Relaxed structures from a DFT study of Mo on Ti's site in TiO2 (P42/mnm)

They can include metastable forms, forms that only their symmetry keeps from distorting, and reference structures, such as a clean host or a free molecule. Many lattices were held, and may come from another functional. Learned potentials proposed many of the starting structures, and made any amorphous part.

A supercell with the defect (1 Mo, 96 O and 47 Ti atoms, net moment 2 μB), relaxed in HSE06:
144
Lattice="0 9.1924 8.8595 9.1924 0 -8.8595 0 9.1924 -8.8595" pbc="T T T"
Ti 9.174 9.187 -14.767
O 7.787 7.789 -14.743
O 8.297 5.488 -13.286
Ti 6.905 6.901 -13.283
O 5.486 8.299 -13.286
O 8.298 10.088 -13.285
Ti 9.167 4.574 -11.807
O 7.787 7.79 -11.809
Ti 4.576 9.187 -11.808
O 5.997 10.6 -11.813
O 7.788 12.388 -11.809
Ti 9.184 13.746 -11.823
O 8.301 5.488 -10.336
Ti 6.883 6.903 -10.337
O 5.488 8.303 -10.336
O 3.701 10.09 -10.336
O 8.298 10.092 -10.338
Ti 6.929 11.498 -10.327
O 5.491 12.903 -10.334
O 8.304 14.679 -10.335
O 7.79 3.189 -8.86
O 6 6.001 -8.863
O 3.188 7.791 -8.86
O 7.788 7.791 -8.866
Ti 0.02 9.201 -8.861
Ti 4.62 9.237 -8.859
O 5.998 10.599 -8.862
O 7.783 12.384 -8.857
O 5.96 15.155 -8.765
O 7.795 16.989 -8.827
O 8.299 0.896 -7.378
Ti 6.92 2.322 -7.374
O 5.49 3.702 -7.387
O 3.701 5.492 -7.386
O 8.3 5.49 -7.387
Ti 2.33 6.929 -7.375
Ti 6.889 6.891 -7.393
O 0.896 8.302 -7.379
O 5.489 8.302 -7.386
O 3.703 10.088 -7.383
O 8.303 10.09 -7.387
Ti 2.297 11.489 -7.374
Ti 6.895 11.54 -7.381
O 5.477 12.874 -7.368
O 8.307 14.687 -7.381
Ti 6.873 16.056 -7.371
O 6.002 1.406 -5.904
O 3.192 3.193 -5.909
O 7.787 3.194 -5.91
Ti 4.608 4.62 -5.906
Ti 9.183 4.591 -5.912
O 1.404 6.004 -5.904
O 6 6.001 -5.929
O 3.192 7.789 -5.91
O 7.791 7.792 -5.922
Ti 4.607 9.174 -5.908
O 1.403 10.596 -5.903
O 6.003 10.59 -5.902
O 3.186 12.379 -5.901
O 7.784 12.393 -5.912
Ti 4.584 13.79 -5.893
Ti 9.175 13.772 -5.897
O 5.996 15.189 -5.89
Ti 6.845 2.264 -4.43
O 5.488 3.701 -4.433
O 3.7 5.489 -4.434
O 8.294 5.482 -4.431
Ti 2.249 6.855 -4.43
Ti 6.93 6.915 -4.443
O 0.894 8.298 -4.425
O 5.48 8.296 -4.432
O 3.699 10.085 -4.43
O 8.309 10.108 -4.445
Ti 6.873 11.437 -4.423
Ti 2.301 11.482 -4.431
O 0.892 12.893 -4.43
O 5.485 12.892 -4.425
O 3.7 14.678 -4.426
O 3.192 3.194 -2.953
Ti 4.579 4.583 -2.954
O 1.406 5.999 -2.953
O 5.992 5.994 -2.985
O 7.826 7.828 -3.048
Ti 0.003 9.199 -2.957
Ti 4.545 9.169 -2.963
O 1.402 10.595 -2.951
O 6.004 10.597 -2.956
O 3.189 12.382 -2.952
Ti 4.598 13.788 -2.969
O 1.404 15.197 -2.956
O 3.194 7.789 -2.95
O 7.789 12.385 -2.949
O 5.999 15.192 -2.946
O 3.191 16.983 -2.949
Ti 2.288 2.305 -1.476
O 0.895 3.702 -1.476
O 3.708 5.492 -1.475
Ti 2.295 6.913 -1.466
Mo 6.893 6.894 -1.477
O 0.897 8.299 -1.478
O 5.484 8.304 -1.476
O 3.7 10.088 -1.476
O 8.296 10.081 -1.478
Ti 2.296 11.49 -1.476
Ti 6.893 11.501 -1.477
O 0.895 12.895 -1.477
O 5.49 12.891 -1.473
O 3.699 14.685 -1.474
Ti 2.334 16.086 -1.48
O 0.888 17.492 -1.478
O 1.402 1.405 0
O 3.184 3.186 0.002
Ti 0.015 4.619 -0.001
Ti 4.589 4.585 -0.01
O 1.404 6 -0.002
O 3.191 7.784 0.003
Ti 0.002 9.19 0.013
Ti 4.614 9.241 0.016
O 1.406 10.6 -0.001
O 6 10.595 -0.002
O 3.193 12.387 -0.002
Ti 0.059 13.824 0.016
Ti 4.598 13.779 0.001
O 1.403 15.194 -0.002
O 0.894 3.704 1.478
O 3.68 5.478 1.493
Ti 2.333 6.895 1.476
O 0.895 8.304 1.472
O 5.492 8.308 1.479
O 3.702 10.089 1.477
Ti 2.308 11.495 1.477
O 0.896 12.897 1.478
O 3.199 7.786 2.948
Ti 0.003 9.21 2.939
O 1.409 10.602 2.948
O 1.396 6.005 2.958
Ti 4.588 9.158 2.962
Ti 2.237 6.884 4.436
O 0.913 8.311 4.416
O 3.701 10.086 4.43
Ti 2.304 11.492 4.42
O 0.892 12.895 4.428
Ti 0.011 9.203 5.914
O 1.41 10.605 5.905
